DFT results

compound, system, theory, remark, "r(Cl–Hf) for the newly formed bond, product [angstrom]"
"a-HfO2 surface, F surface density 6.7 nm⁻²", "ligand transfer F* + GaCl3 → Cl* + GaFCl2, which hands Cl to a top Hf atom (originally bonded to 5 F and 1 O), 1.19 nm² cell", r²SCAN+rVV10, "one patch of a glass that a learned potential made; the surface is metastable, as it has a lower form", 2.35